Simulation summary

orthorhombic MgHg4S2Se3 [Imm2]
functional: SevenNet-0 (machine-learned potential)
mean atomic volume: 28.6 Å^3/atom

Mg3ZnSe4 [I-42m]
functional: HSE12s
mean atomic volume: 25.3 Å^3/atom

tetragonal Ti2Co8CuNi [P-4m2]
functional: EAM (force field)
mean atomic volume: 12.5 Å^3/atom

Ti2Au2AlIn [Amm2]
functional: r²SCAN+D3(BJ)+SOC
mean atomic volume: 17.0 Å^3/atom